{"compound": "Ni1 Pt3 Si4", "space_group": "Pm", "method": "DFT-PBEsol", "density of states within about 0.2 eV of the Fermi level [states/eV per atom]": 0.278}
{"compound": "anatase-type ZrO2", "space_group": "I41/amd", "system": "-2.25% uniaxial strain along [001]", "method": "DFT-PBEsol", "lattice constant a [Å]": 4.030, "lattice constant c [Å]": 10.42, "density [g/cm³]": 4.836, "mean distance to the nearest neighbour [Å]": 2.071, "shortest distance from Zr to its first shell of neighbours [Å]": 2.071, "longest distance from Zr to its first shell of neighbours [Å]": 2.127, "measured": "unstrained ZrO2 (phase not stated): density 6.1 g/cm³ (ceramic, hot isostatically pressed)"}
{"compound": "Ge1 Si2 Sn1", "space_group": "P-4m2", "system": "(001)-plane biaxial strain: +1.5%", "method": "DFT (LDA)", "volume [Å³ per atom]": 24}
{"compound": "Ge1 Ru4 Si3", "space_group": "R3", "method": "MACE-MPA-0 (machine-learned potential)", "volume [Å³ per atom]": 14}